{"formula": "Ir3La3Si7", "sg": "Amm2", "xc": "r2SCAN meta-GGA", "absorptive part of the interband relative permittivity at 3 eV": 13, "absorptive part of the interband relative permittivity at 5 eV": 9.5}